Relaxed structures from a DFT study of the etch step (*Ge)(*GeF)GeF2 + HF(g) → (*GeF)GeF3 + *GeH (HF breaking the Ge-Ge back bond; once the site has reacted with 1 F2) on Ge(110), with one F on each top Ge atom

They can include metastable forms, forms that only their symmetry keeps from distorting, and reference structures, such as a clean host or a free molecule. Many lattices were held, and may come from another functional. Learned potentials proposed many of the starting structures, and made any amorphous part.

A slab (15 F, 60 Ge and 13 H atoms), relaxed in r2SCAN+rVV10 with the first 24 atoms held:
88
Lattice="11.9997 0 0 0 11.3135 0 0 0 27.5" pbc="T T F"
H 2 0.518 6
H 6 0.518 6
H 10 0.518 6
H 0 3.724 6
H 4 3.724 6
H 8 3.724 6
H 2 6.175 6
H 6 6.175 6
H 10 6.175 6
H 0 9.381 6
H 4 9.381 6
H 8 9.381 6
Ge 2 1.414 7.253
Ge 6 1.414 7.253
Ge 10 1.414 7.253
Ge 0 2.828 7.253
Ge 4 2.828 7.253
Ge 8 2.828 7.253
Ge 2 7.071 7.253
Ge 6 7.071 7.253
Ge 10 7.071 7.253
Ge 0 8.485 7.253
Ge 4 8.485 7.253
Ge 8 8.485 7.253
Ge 9.995 0.007 9.242
Ge 0.003 4.236 9.243
Ge 7.999 4.248 9.233
Ge 4.001 4.254 9.226
Ge 10.005 5.65 9.227
Ge 6.003 5.663 9.241
Ge 3.997 9.893 9.238
Ge 11.991 9.906 9.224
Ge 2 11.306 9.235
Ge 6 11.3 9.227
Ge 1.994 5.662 9.253
Ge 8.006 9.892 9.254
Ge 2.01 1.413 11.228
Ge 6.002 1.408 11.21
Ge 9.989 1.419 11.244
Ge 0.01 2.817 11.241
Ge 4.001 2.831 11.206
Ge 7.991 2.827 11.22
Ge 10.007 7.046 11.226
Ge 6.013 7.081 11.238
Ge 3.994 8.473 11.231
Ge 11.985 8.503 11.215
Ge 1.976 7.084 11.257
Ge 8.023 8.479 11.264
Ge 3.994 4.325 13.133
Ge 2.028 0.008 13.231
Ge 7.966 4.204 13.235
Ge 10.008 5.575 13.188
Ge 6.018 5.684 13.248
Ge 3.998 9.874 13.235
Ge 11.982 9.961 13.182
Ge 5.997 11.268 13.165
Ge 9.96 0.023 13.257
Ge 0.032 4.204 13.257
Ge 1.972 5.712 13.297
Ge 8.005 9.845 13.311
Ge 10.056 7.009 15.137
Ge 11.95 8.53 15.13
Ge 9.986 1.48 15.244
Ge 6.336 1.042 15.333
Ge 2.053 1.368 15.281
Ge 0.042 2.768 15.268
Ge 7.972 2.871 15.305
Ge 3.684 3.207 15.272
Ge 5.993 7.077 15.279
Ge 1.95 7.198 15.309
Ge 8.063 8.35 15.323
Ge 4.016 8.475 15.254
F 7.222 11.01 16.024
F 5.214 3.374 16.106
F 2.791 4.446 16.111
F 4.848 0.855 16.224
F 7.975 4.117 16.505
F 10.212 5.955 16.513
F 11.828 9.627 16.48
F 2.044 0.289 16.634
F 4.109 9.52 16.64
F 9.946 0.437 16.668
F 0.017 3.793 16.67
F 5.842 6.045 16.668
F 1.691 6.536 16.892
F 8.36 9.008 16.907
H 8.468 0.9 17.718
F 7.868 1.615 17.795

A slab (15 F, 60 Ge and 13 H atoms), relaxed in r2SCAN+rVV10 with the first 24 atoms held:
88
Lattice="11.9997 0 0 0 11.3135 0 0 0 27.5" pbc="T T F"
H 2 0.518 6
H 6 0.518 6
H 10 0.518 6
H 0 3.724 6
H 4 3.724 6
H 8 3.724 6
H 2 6.175 6
H 6 6.175 6
H 10 6.175 6
H 0 9.381 6
H 4 9.381 6
H 8 9.381 6
Ge 2 1.414 7.253
Ge 6 1.414 7.253
Ge 10 1.414 7.253
Ge 0 2.828 7.253
Ge 4 2.828 7.253
Ge 8 2.828 7.253
Ge 2 7.071 7.253
Ge 6 7.071 7.253
Ge 10 7.071 7.253
Ge 0 8.485 7.253
Ge 4 8.485 7.253
Ge 8 8.485 7.253
Ge 9.996 0.005 9.24
Ge 0.004 4.237 9.243
Ge 7.999 4.248 9.233
Ge 4.001 4.254 9.227
Ge 6.003 5.663 9.241
Ge 10.005 5.651 9.228
Ge 3.998 9.892 9.24
Ge 11.994 9.907 9.225
Ge 2.003 11.308 9.237
Ge 6 11.301 9.227
Ge 1.994 5.662 9.253
Ge 8.006 9.893 9.253
Ge 2.011 1.413 11.233
Ge 6.002 1.408 11.21
Ge 9.989 1.421 11.238
Ge 0.011 2.818 11.242
Ge 4.001 2.831 11.208
Ge 7.991 2.829 11.222
Ge 10.008 7.047 11.227
Ge 6.014 7.078 11.242
Ge 3.995 8.471 11.234
Ge 11.989 8.503 11.217
Ge 1.978 7.081 11.258
Ge 8.022 8.478 11.263
Ge 3.996 4.32 13.137
Ge 2.032 0.009 13.24
Ge 9.963 0.022 13.247
Ge 7.971 4.199 13.244
Ge 10.008 5.577 13.191
Ge 3.997 9.868 13.241
Ge 11.985 9.962 13.183
Ge 5.996 11.264 13.162
Ge 0.032 4.204 13.26
Ge 1.975 5.708 13.298
Ge 6.022 5.681 13.253
Ge 8.007 9.847 13.308
Ge 10.055 7.014 15.139
Ge 11.953 8.53 15.131
Ge 9.992 1.471 15.236
Ge 6.336 1.034 15.33
Ge 2.056 1.371 15.29
Ge 0.043 2.766 15.269
Ge 7.977 2.858 15.313
Ge 3.689 3.207 15.278
Ge 5.997 7.077 15.284
Ge 1.95 7.193 15.309
Ge 8.064 8.356 15.323
Ge 4.017 8.47 15.264
F 7.211 11 16.03
F 5.227 3.374 16.099
F 2.807 4.448 16.127
F 4.844 0.855 16.217
F 7.984 4.099 16.517
F 10.203 5.96 16.516
F 11.844 9.621 16.487
F 2.043 0.296 16.647
F 9.958 0.403 16.641
F 4.098 9.521 16.646
F 0.009 3.792 16.669
F 5.861 6.044 16.674
F 1.675 6.527 16.887
F 8.37 9.011 16.906
H 8.525 0.886 17.697
F 7.928 1.602 17.79

A slab (15 F, 60 Ge and 13 H atoms), relaxed in r2SCAN+rVV10 with the first 24 atoms held:
88
Lattice="11.9997 0 0 0 11.3135 0 0 0 27.5" pbc="T T F"
H 2 0.518 6
H 6 0.518 6
H 10 0.518 6
H 0 3.724 6
H 4 3.724 6
H 8 3.724 6
H 2 6.175 6
H 6 6.175 6
H 10 6.175 6
H 0 9.381 6
H 4 9.381 6
H 8 9.381 6
Ge 2 1.414 7.253
Ge 6 1.414 7.253
Ge 10 1.414 7.253
Ge 0 2.828 7.253
Ge 4 2.828 7.253
Ge 8 2.828 7.253
Ge 2 7.071 7.253
Ge 6 7.071 7.253
Ge 10 7.071 7.253
Ge 0 8.485 7.253
Ge 4 8.485 7.253
Ge 8 8.485 7.253
Ge 2.001 0 9.246
Ge 5.998 0.011 9.249
Ge 9.994 0.006 9.236
Ge 3.999 4.244 9.223
Ge 7.999 4.243 9.237
Ge 0.004 4.252 9.244
Ge 5.999 5.647 9.221
Ge 4.006 9.902 9.238
Ge 7.996 9.905 9.229
Ge 11.992 9.903 9.224
Ge 2.01 5.666 9.255
Ge 9.994 5.658 9.255
Ge 2.014 1.435 11.242
Ge 9.986 1.437 11.226
Ge 0.001 2.836 11.245
Ge 4.042 2.805 11.188
Ge 7.948 2.796 11.209
Ge 6.004 7.092 11.182
Ge 7.994 8.505 11.234
Ge 11.99 8.452 11.187
Ge 5.995 1.316 11.318
Ge 9.975 7.046 11.285
Ge 2.017 7.093 11.26
Ge 4.022 8.525 11.265
Ge 4.009 4.32 13.103
Ge 0.016 9.915 13.117
Ge 9.96 11.22 13.137
Ge 7.927 4.225 13.203
Ge 6 5.721 13.203
Ge 4.18 9.986 13.246
Ge 7.844 9.97 13.193
Ge 2.068 11.245 13.183
Ge 0.003 4.236 13.267
Ge 9.969 5.629 13.337
Ge 1.978 5.704 13.297
Ge 6.031 0.333 13.599
Ge 10.04 1.373 15.066
Ge 11.984 8.562 15.11
Ge 2.034 1.268 15.231
Ge 0.056 2.741 15.23
Ge 3.674 3.088 15.172
Ge 5.996 7.095 15.222
Ge 4.018 8.506 15.218
Ge 7.974 8.512 15.166
Ge 8.166 2.912 15.284
Ge 1.97 7.198 15.29
Ge 10.005 7.174 15.279
F 2.825 4.293 16.108
F 5.156 3.144 16.225
F 8.817 4.175 16.324
F 11.944 9.756 16.394
F 6.042 5.894 16.499
F 7.917 9.661 16.5
F 9.929 0.35 16.589
F 4.102 9.525 16.629
F 2.13 0.31 16.67
F 11.923 3.712 16.666
F 5.572 0.639 16.842
F 10.168 6.388 16.819
F 1.766 6.472 16.854
Ge 6.652 1.964 16.987
H 8.845 0.5 17.348
F 8.017 0.778 17.871
F 6.384 2.696 18.499

A slab (15 F, 60 Ge and 13 H atoms), relaxed in r2SCAN+rVV10 with the first 24 atoms held:
88
Lattice="11.9997 0 0 0 11.3135 0 0 0 27.5" pbc="T T F"
H 2 0.518 6
H 6 0.518 6
H 10 0.518 6
H 0 3.724 6
H 4 3.724 6
H 8 3.724 6
H 2 6.175 6
H 6 6.175 6
H 10 6.175 6
H 0 9.381 6
H 4 9.381 6
H 8 9.381 6
Ge 2 1.414 7.253
Ge 6 1.414 7.253
Ge 10 1.414 7.253
Ge 0 2.828 7.253
Ge 4 2.828 7.253
Ge 8 2.828 7.253
Ge 2 7.071 7.253
Ge 6 7.071 7.253
Ge 10 7.071 7.253
Ge 0 8.485 7.253
Ge 4 8.485 7.253
Ge 8 8.485 7.253
Ge 5.999 0.004 9.245
Ge 9.998 0 9.227
Ge 4.001 4.246 9.223
Ge 8.001 4.247 9.236
Ge 0.008 4.256 9.242
Ge 6.001 5.651 9.223
Ge 4.005 9.898 9.243
Ge 7.998 9.899 9.235
Ge 11.993 9.896 9.23
Ge 1.999 11.311 9.245
Ge 2.012 5.67 9.255
Ge 9.998 5.66 9.255
Ge 2.01 1.432 11.238
Ge 9.992 1.44 11.2
Ge 0.002 2.842 11.241
Ge 4.038 2.799 11.181
Ge 7.957 2.797 11.204
Ge 6.003 7.086 11.194
Ge 7.996 8.498 11.245
Ge 11.99 8.456 11.207
Ge 6.001 1.322 11.302
Ge 9.977 7.041 11.291
Ge 2.014 7.093 11.264
Ge 4.021 8.525 11.277
Ge 3.995 4.309 13.096
Ge 0.011 9.923 13.142
Ge 9.978 11.262 13.121
Ge 7.928 4.185 13.226
Ge 6.004 5.681 13.195
Ge 7.873 10.002 13.184
Ge 2.067 11.255 13.189
Ge 0 4.226 13.274
Ge 9.96 5.614 13.337
Ge 1.974 5.7 13.296
Ge 4.179 9.995 13.257
Ge 6.04 0.335 13.575
Ge 10.021 1.316 15.115
Ge 7.976 8.484 15.115
Ge 11.998 8.56 15.137
Ge 2.004 1.272 15.239
Ge 0.011 2.73 15.24
Ge 3.626 3.108 15.174
Ge 5.995 7.077 15.191
Ge 4.031 8.504 15.222
Ge 8.131 2.839 15.298
Ge 1.981 7.195 15.288
Ge 10.017 7.164 15.28
F 2.738 4.312 16.074
F 5.114 3.29 16.228
F 9.934 0.174 16.443
F 8.665 4.113 16.385
F 6.073 5.949 16.527
F 0.014 9.67 16.486
F 5.156 0.767 16.604
F 11.897 3.745 16.647
F 7.807 9.524 16.614
F 2.136 0.28 16.651
F 4.18 9.467 16.668
Ge 6.447 1.891 16.844
F 10.092 6.358 16.814
F 1.776 6.499 16.866
H 7.668 10.784 17.152
F 7.532 0.351 17.605
F 6.316 2.48 18.436

A slab (15 F, 60 Ge and 13 H atoms), relaxed in r2SCAN+rVV10 with the first 24 atoms held:
88
Lattice="11.9997 0 0 0 11.3135 0 0 0 27.5" pbc="T T F"
H 2 0.518 6
H 6 0.518 6
H 10 0.518 6
H 0 3.724 6
H 4 3.724 6
H 8 3.724 6
H 2 6.175 6
H 6 6.175 6
H 10 6.175 6
H 0 9.381 6
H 4 9.381 6
H 8 9.381 6
Ge 2 1.414 7.253
Ge 6 1.414 7.253
Ge 10 1.414 7.253
Ge 0 2.828 7.253
Ge 4 2.828 7.253
Ge 8 2.828 7.253
Ge 2 7.071 7.253
Ge 6 7.071 7.253
Ge 10 7.071 7.253
Ge 0 8.485 7.253
Ge 4 8.485 7.253
Ge 8 8.485 7.253
Ge 10.001 0.001 9.239
Ge 0.004 4.247 9.24
Ge 4 4.256 9.23
Ge 8.004 4.254 9.234
Ge 6.004 5.665 9.237
Ge 10.004 5.661 9.242
Ge 3.993 9.888 9.242
Ge 11.995 9.893 9.235
Ge 2 11.307 9.239
Ge 6.001 11.278 9.184
Ge 2 5.67 9.258
Ge 8.014 9.884 9.258
Ge 6.003 1.388 11.126
Ge 2.009 1.423 11.227
Ge 9.996 1.42 11.234
Ge 0.009 2.83 11.238
Ge 4.013 2.824 11.207
Ge 7.987 2.812 11.207
Ge 6.01 7.096 11.222
Ge 11.988 8.478 11.229
Ge 9.991 7.033 11.269
Ge 1.995 7.076 11.279
Ge 3.998 8.5 11.266
Ge 8.019 8.493 11.292
Ge 6.033 11.303 13.094
Ge 2.022 0.019 13.229
Ge 9.983 0.018 13.238
Ge 7.931 4.185 13.232
Ge 4.024 4.289 13.167
Ge 6.013 5.695 13.219
Ge 11.996 9.95 13.179
Ge 0.034 4.204 13.265
Ge 9.993 5.565 13.261
Ge 1.996 5.69 13.321
Ge 4.023 9.93 13.27
Ge 8.01 9.885 13.339
H 6.047 1.137 14.121
Ge 11.97 8.537 15.139
Ge 9.961 1.432 15.234
Ge 10.055 7.046 15.205
Ge 5.998 7.08 15.237
Ge 1.991 1.357 15.287
Ge 11.991 2.765 15.265
Ge 7.989 2.872 15.329
Ge 3.66 3.151 15.304
Ge 1.971 7.205 15.314
Ge 8.049 8.383 15.341
Ge 4.032 8.496 15.271
F 7.169 11.145 16.018
F 4.794 0.817 16.077
F 2.737 4.419 16.073
F 5.082 3.284 16.36
Ge 6.418 1.356 16.461
F 8.26 4.151 16.481
F 11.881 9.634 16.489
F 2.033 0.256 16.622
F 9.939 0.392 16.629
F 11.947 3.821 16.643
F 5.872 5.952 16.559
F 10.228 6.097 16.647
F 4.155 9.488 16.693
F 1.746 6.551 16.905
F 8.237 9.052 16.929
F 6.454 1.43 18.162

A slab (15 F, 60 Ge and 13 H atoms), relaxed in r2SCAN+rVV10 with the first 24 atoms held:
88
Lattice="11.9997 0 0 0 11.3135 0 0 0 27.5" pbc="T T F"
H 2 0.518 6
H 6 0.518 6
H 10 0.518 6
H 0 3.724 6
H 4 3.724 6
H 8 3.724 6
H 2 6.175 6
H 6 6.175 6
H 10 6.175 6
H 0 9.381 6
H 4 9.381 6
H 8 9.381 6
Ge 2 1.414 7.253
Ge 6 1.414 7.253
Ge 10 1.414 7.253
Ge 0 2.828 7.253
Ge 4 2.828 7.253
Ge 8 2.828 7.253
Ge 2 7.071 7.253
Ge 6 7.071 7.253
Ge 10 7.071 7.253
Ge 0 8.485 7.253
Ge 4 8.485 7.253
Ge 8 8.485 7.253
Ge 2.006 -0.001 9.242
Ge 9.996 0.008 9.239
Ge 0.005 4.236 9.234
Ge 7.995 4.246 9.24
Ge 4 4.25 9.23
Ge 10.005 5.645 9.223
Ge 6 5.661 9.241
Ge 3.997 9.893 9.237
Ge 8.008 9.897 9.245
Ge 11.996 9.908 9.228
Ge 6 11.301 9.224
Ge 1.995 5.661 9.25
Ge 2.015 1.416 11.241
Ge 6.003 1.408 11.206
Ge 9.984 1.423 11.236
Ge 0.008 2.81 11.223
Ge 4.008 2.84 11.222
Ge 7.985 2.836 11.244
Ge 10.007 7.04 11.217
Ge 6.012 7.077 11.238
Ge 3.992 8.467 11.227
Ge 8.023 8.466 11.237
Ge 11.989 8.497 11.218
Ge 1.978 7.075 11.257
Ge 6.019 11.228 13.127
Ge 9.974 0.015 13.235
Ge 0.028 4.195 13.227
Ge 4.031 4.333 13.157
Ge 10.012 5.57 13.178
Ge 3.992 9.876 13.225
Ge 11.989 9.948 13.19
Ge 2.026 0.017 13.255
Ge 7.948 4.233 13.263
Ge 1.979 5.68 13.283
Ge 6.022 5.754 13.295
Ge 8.031 9.831 13.269
Ge 10.035 6.997 15.123
Ge 11.94 8.509 15.139
Ge 9.978 1.443 15.233
Ge 0.003 2.778 15.229
Ge 3.964 8.462 15.228
Ge 6.314 0.994 15.282
Ge 2.025 1.409 15.291
Ge 7.96 2.823 15.293
Ge 3.682 3.22 15.293
Ge 1.923 7.157 15.288
Ge 8.094 8.403 15.313
Ge 6.004 7.156 15.365
F 4.742 0.818 16.047
F 2.833 4.489 16.134
F 5.201 3.305 16.16
F 7.091 11.012 16.156
F 10.111 5.921 16.49
F 11.912 9.594 16.499
F 10.009 0.411 16.629
F 11.993 3.85 16.597
F 5.899 5.938 16.593
F 3.918 9.542 16.632
F 2.012 0.38 16.683
F 7.98 3.848 16.685
F 8.641 9.169 16.769
F 1.71 6.557 16.903
H 5.277 9.118 17.62
F 6.013 8.542 17.696

A slab (15 F, 60 Ge and 13 H atoms), relaxed in r2SCAN+rVV10 with the first 24 atoms held:
88
Lattice="11.9997 0 0 0 11.3135 0 0 0 27.5" pbc="T T F"
H 2 0.518 6
H 6 0.518 6
H 10 0.518 6
H 0 3.724 6
H 4 3.724 6
H 8 3.724 6
H 2 6.175 6
H 6 6.175 6
H 10 6.175 6
H 0 9.381 6
H 4 9.381 6
H 8 9.381 6
Ge 2 1.414 7.253
Ge 6 1.414 7.253
Ge 10 1.414 7.253
Ge 0 2.828 7.253
Ge 4 2.828 7.253
Ge 8 2.828 7.253
Ge 2 7.071 7.253
Ge 6 7.071 7.253
Ge 10 7.071 7.253
Ge 0 8.485 7.253
Ge 4 8.485 7.253
Ge 8 8.485 7.253
Ge 1.992 0.002 9.242
Ge 5.998 0.004 9.247
Ge 9.994 0.013 9.235
Ge 0.005 4.236 9.246
Ge 4.002 4.246 9.22
Ge 6.005 5.645 9.219
Ge 1.998 5.654 9.237
Ge 3.995 9.905 9.239
Ge 8.004 9.904 9.231
Ge 11.986 9.908 9.221
Ge 8.004 4.237 9.253
Ge 10.007 5.652 9.257
Ge 2.007 1.419 11.242
Ge 9.993 1.434 11.226
Ge 3.999 2.827 11.199
Ge 1.978 7.086 11.22
Ge 6.007 7.08 11.184
Ge 3.997 8.475 11.227
Ge 8.026 8.457 11.199
Ge 11.986 8.49 11.2
Ge 5.994 1.395 11.264
Ge 0 2.842 11.266
Ge 7.985 2.83 11.27
Ge 10.011 7.03 11.291
Ge 3.946 4.342 13.101
Ge 0.032 9.957 13.144
Ge 1.934 5.712 13.244
Ge 5.976 5.684 13.175
Ge 8.023 9.855 13.183
Ge 6.027 11.233 13.215
Ge 2.078 11.299 13.231
Ge 9.999 11.303 13.185
Ge 7.938 4.239 13.286
Ge 11.976 4.222 13.306
Ge 4.041 9.819 13.267
Ge 9.972 5.658 13.369
H 6.085 0.733 14.509
Ge 0.019 8.599 15.136
Ge 9.954 1.36 15.199
Ge 3.792 3.107 15.169
Ge 6.049 7.029 15.198
Ge 7.988 8.487 15.213
Ge 2.054 1.379 15.255
Ge 0.003 2.717 15.277
Ge 1.949 7.148 15.258
Ge 10.048 7.21 15.334
Ge 4.036 8.396 15.304
F 5.45 2.574 15.475
Ge 8.258 3.102 15.461
F 9.377 4.347 16.046
F 3.591 4.326 16.376
F 6.261 5.786 16.423
F 0.094 9.762 16.436
F 9.88 0.245 16.534
F 7.762 9.612 16.521
F 4.134 9.513 16.633
F 2.242 0.371 16.652
F 0.108 3.728 16.684
F 1.672 6.175 16.668
F 10.24 6.552 16.926
F 6.543 0.85 17.284
Ge 7.039 2.485 17.479
F 5.704 3.334 18.118
F 8.22 2.475 18.724

A slab (15 F, 60 Ge and 13 H atoms), relaxed in r2SCAN+rVV10 with the first 24 atoms held:
88
Lattice="11.9997 0 0 0 11.3135 0 0 0 27.5" pbc="T T F"
H 2 0.518 6
H 6 0.518 6
H 10 0.518 6
H 0 3.724 6
H 4 3.724 6
H 8 3.724 6
H 2 6.175 6
H 6 6.175 6
H 10 6.175 6
H 0 9.381 6
H 4 9.381 6
H 8 9.381 6
Ge 2 1.414 7.253
Ge 6 1.414 7.253
Ge 10 1.414 7.253
Ge 0 2.828 7.253
Ge 4 2.828 7.253
Ge 8 2.828 7.253
Ge 2 7.071 7.253
Ge 6 7.071 7.253
Ge 10 7.071 7.253
Ge 0 8.485 7.253
Ge 4 8.485 7.253
Ge 8 8.485 7.253
Ge 1.993 0.005 9.243
Ge 6.002 0 9.24
Ge 9.999 0.013 9.238
Ge 3.998 4.246 9.222
Ge 6.004 5.64 9.214
Ge 1.995 5.654 9.237
Ge 3.994 9.905 9.239
Ge 8.008 9.904 9.227
Ge 11.992 9.906 9.226
Ge 0.003 4.233 9.25
Ge 8.006 4.237 9.254
Ge 10.01 5.653 9.255
Ge 2.005 1.418 11.246
Ge 5.995 1.398 11.247
Ge 9.997 1.435 11.231
Ge 4 2.824 11.2
Ge 1.98 7.067 11.233
Ge 6.006 7.078 11.173
Ge 3.991 8.464 11.22
Ge 8.026 8.453 11.189
Ge 11.993 8.491 11.214
Ge 0.001 2.847 11.278
Ge 7.989 2.831 11.273
Ge 10.017 7.036 11.283
Ge 3.983 4.299 13.134
Ge 5.985 5.684 13.161
Ge 8.012 9.858 13.164
Ge 0.02 9.957 13.168
Ge 6.013 11.229 13.188
Ge 2.074 11.295 13.234
Ge 9.982 11.312 13.197
Ge 11.977 4.216 13.33
Ge 7.958 4.26 13.28
Ge 1.963 5.671 13.254
Ge 4.033 9.812 13.253
Ge 9.988 5.683 13.368
H 6.067 0.737 14.476
Ge 3.883 3.04 15.205
Ge 6.048 7.038 15.177
Ge 7.974 8.512 15.203
Ge 0.034 8.592 15.165
Ge 9.923 1.324 15.255
Ge 2.067 1.371 15.262
Ge 11.995 2.7 15.307
Ge 1.957 7.121 15.251
Ge 10.035 7.239 15.343
Ge 4.03 8.392 15.291
Ge 8.301 3.176 15.487
F 5.527 2.496 15.559
F 9.684 4.283 15.818
F 3.65 4.283 16.384
F 6.256 5.777 16.398
F 9.896 0.134 16.521
F 0.161 9.738 16.475
F 7.69 9.67 16.478
F 4.138 9.514 16.617
F 2.25 0.352 16.653
F 0.188 3.666 16.737
F 1.702 6.148 16.665
F 10.134 6.538 16.925
Ge 7.373 3.44 17.742
F 5.712 3.4 18.132
F 8.061 2.087 18.55
F 8.023 4.833 18.487

A slab (15 F, 60 Ge and 13 H atoms), relaxed in r2SCAN+rVV10 with the first 24 atoms held:
88
Lattice="11.9997 0 0 0 11.3135 0 0 0 27.5" pbc="T T F"
H 2 0.518 6
H 6 0.518 6
H 10 0.518 6
H 0 3.724 6
H 4 3.724 6
H 8 3.724 6
H 2 6.175 6
H 6 6.175 6
H 10 6.175 6
H 0 9.381 6
H 4 9.381 6
H 8 9.381 6
Ge 2 1.414 7.253
Ge 6 1.414 7.253
Ge 10 1.414 7.253
Ge 0 2.828 7.253
Ge 4 2.828 7.253
Ge 8 2.828 7.253
Ge 2 7.071 7.253
Ge 6 7.071 7.253
Ge 10 7.071 7.253
Ge 0 8.485 7.253
Ge 4 8.485 7.253
Ge 8 8.485 7.253
Ge 1.992 0.005 9.245
Ge 9.995 0.014 9.233
Ge 0.004 4.231 9.249
Ge 4.001 4.242 9.227
Ge 1.995 5.648 9.228
Ge 6.004 5.64 9.212
Ge 3.997 9.908 9.238
Ge 8.004 9.907 9.227
Ge 11.987 9.911 9.225
Ge 6 0.011 9.253
Ge 8.006 4.236 9.257
Ge 10.012 5.65 9.255
Ge 10.001 1.435 11.223
Ge 3.998 2.831 11.217
Ge 1.973 7.087 11.199
Ge 6.008 7.077 11.17
Ge 8.033 8.446 11.182
Ge 3.995 8.467 11.215
Ge 11.991 8.504 11.215
Ge 2.007 1.419 11.25
Ge 5.997 1.404 11.273
Ge 0.001 2.847 11.277
Ge 7.994 2.831 11.28
Ge 10.021 7.033 11.285
Ge 3.931 4.35 13.126
Ge 1.923 5.712 13.212
Ge 5.973 5.681 13.155
Ge 4.042 9.809 13.249
Ge 8.039 9.851 13.152
Ge 0.044 9.956 13.184
Ge 6.035 11.207 13.195
Ge 2.091 11.306 13.247
Ge 10.006 11.307 13.18
Ge 11.968 4.224 13.325
Ge 7.948 4.257 13.288
Ge 9.975 5.683 13.376
H 6.101 0.649 14.519
Ge 9.952 1.325 15.225
F 5.6 2.57 15.206
Ge 3.903 3.085 15.191
Ge 6.064 7.042 15.158
Ge 1.965 7.121 15.224
Ge 7.982 8.521 15.196
Ge 0.042 8.59 15.189
Ge 2.105 1.392 15.281
Ge 0.018 2.706 15.299
Ge 4.039 8.386 15.281
Ge 10.039 7.24 15.353
Ge 8.287 3.134 15.473
F 9.57 4.295 15.929
F 6.311 5.792 16.373
F 9.934 0.124 16.482
F 3.891 4.203 16.505
F 0.18 9.719 16.51
F 7.689 9.685 16.463
F 1.782 6.035 16.569
F 4.125 9.503 16.613
F 2.257 0.369 16.67
F 0.153 3.678 16.731
F 10.169 6.553 16.941
Ge 7.25 3.016 17.689
F 5.705 2.292 17.864
F 8.343 1.952 18.483
F 7.221 4.441 18.626

A slab (15 F, 60 Ge and 13 H atoms), relaxed in r2SCAN+rVV10 with the first 24 atoms held:
88
Lattice="11.9997 0 0 0 11.3135 0 0 0 27.5" pbc="T T F"
H 2 0.518 6
H 6 0.518 6
H 10 0.518 6
H 0 3.724 6
H 4 3.724 6
H 8 3.724 6
H 2 6.175 6
H 6 6.175 6
H 10 6.175 6
H 0 9.381 6
H 4 9.381 6
H 8 9.381 6
Ge 2 1.414 7.253
Ge 6 1.414 7.253
Ge 10 1.414 7.253
Ge 0 2.828 7.253
Ge 4 2.828 7.253
Ge 8 2.828 7.253
Ge 2 7.071 7.253
Ge 6 7.071 7.253
Ge 10 7.071 7.253
Ge 0 8.485 7.253
Ge 4 8.485 7.253
Ge 8 8.485 7.253
Ge 1.993 0.002 9.243
Ge 6 0.004 9.247
Ge 9.996 0.013 9.235
Ge 0.002 4.236 9.247
Ge 4 4.245 9.221
Ge 6.004 5.644 9.218
Ge 1.997 5.654 9.237
Ge 3.996 9.904 9.241
Ge 8.006 9.903 9.231
Ge 11.988 9.907 9.223
Ge 8.003 4.236 9.255
Ge 10.006 5.653 9.258
Ge 2.005 1.42 11.245
Ge 9.995 1.433 11.228
Ge 3.997 2.829 11.203
Ge 1.978 7.081 11.225
Ge 6.007 7.08 11.182
Ge 3.995 8.472 11.228
Ge 8.025 8.459 11.2
Ge 11.99 8.49 11.203
Ge 5.992 1.397 11.263
Ge 7.986 2.829 11.272
Ge 11.998 2.844 11.269
Ge 10.011 7.032 11.292
Ge 3.946 4.341 13.11
Ge 5.976 5.685 13.172
Ge 8.019 9.859 13.182
Ge 0.033 9.951 13.152
Ge 6.023 11.236 13.214
Ge 2.075 11.302 13.238
Ge 10 11.299 13.186
Ge 7.937 4.242 13.287
Ge 11.975 4.222 13.312
Ge 1.932 5.711 13.253
Ge 4.037 9.82 13.266
Ge 9.971 5.662 13.371
H 6.078 0.737 14.506
Ge 0.013 8.598 15.149
Ge 9.955 1.357 15.198
Ge 3.796 3.105 15.182
Ge 6.042 7.032 15.195
Ge 7.978 8.494 15.211
Ge 2.053 1.382 15.267
Ge 0.001 2.719 15.283
Ge 1.943 7.147 15.271
Ge 10.036 7.218 15.337
Ge 4.03 8.398 15.304
F 5.452 2.571 15.499
Ge 8.265 3.103 15.458
F 9.398 4.343 16.03
F 3.593 4.324 16.389
F 6.26 5.789 16.418
F 0.09 9.767 16.443
F 9.873 0.253 16.541
F 7.752 9.618 16.519
F 4.133 9.517 16.632
F 2.235 0.37 16.661
F 0.107 3.726 16.693
F 1.676 6.174 16.682
F 10.212 6.561 16.932
F 6.571 0.867 17.33
Ge 7.08 2.5 17.501
F 5.756 3.364 18.146
F 8.278 2.501 18.729
